## ZrMoN2 [C2/m]
PBEsol results
shortest distance from Mo to its first shell of neighbours: 2.119 Å
longest distance from Mo to its first shell of neighbours: 2.340 Å

## W3MoS6Te2 [Pm]
r2SCAN+D3(BJ) results
shortest distance from Mo to its first shell of neighbours: 2.406 Å
longest distance from Mo to its first shell of neighbours: 2.701 Å

## Mo3CrCN3 [Pm]
PBEsol results
shortest distance from Mo to its first shell of neighbours: 2.095 Å
longest distance from Mo to its first shell of neighbours: 2.181 Å

## MoSeS (molybdenum sulfide selenide) [C2/m, #12]
r2SCAN+D3(BJ) results
shortest distance from Mo to its first shell of neighbours: 2.395 Å
longest distance from Mo to its first shell of neighbours: 2.530 Å

## ordered NbW0.5Mo0.5S4 [Cm, #8]
PBE+D3(BJ) results
shortest distance from Mo to its first shell of neighbours: 2.407 Å
longest distance from Mo to its first shell of neighbours: 2.417 Å

## ordered W0.5Mo0.5S2 [Cm, #8]
r2SCAN+D3(BJ) results
shortest distance from Mo to its first shell of neighbours: 2.399 Å
longest distance from Mo to its first shell of neighbours: 2.410 Å

## intermetallic Mo3Ag [P2/m, #10]
LDA results
shortest distance from Mo to its first shell of neighbours: 2.509 Å
longest distance from Mo to its first shell of neighbours: 3.159 Å

## titanium molybdenum sulfide TiMoS3 [P21/m, #11]
r²SCAN results
shortest distance from Mo to its first shell of neighbours: 2.342 Å
longest distance from Mo to its first shell of neighbours: 2.782 Å

## ordered MoS0.25Se0.25Te1.5 [Pm, #6]
r2SCAN+D3(BJ) results
shortest distance from Mo to its first shell of neighbours: 2.432 Å
longest distance from Mo to its first shell of neighbours: 2.721 Å